Simulation summary

When N replacing O, plus added H, near the interface of an amorphous HfO₂ layer on amorphous InGa₃Zn₂O₈ (6.4 Å into the a-InGa₃Zn₂O₈ from interface 1) is calculated with r²SCAN (remark: one site in one model; the passivant doesn't stay bonded at the defect; not checked against measurements), the binding energy relative to interstitial H 4.9 Å into amorphous InGa₃Zn₂O₈, bound positive, midgap Fermi level of amorphous InGa₃Zn₂O₈ is 0.62 eV and the binding energy of H relative to interstitial H at 4.9 Å into the amorphous InGa₃Zn₂O₈, positive for bound, EF at the a-InGa₃Zn₂O₈ CBM is 0.74 eV.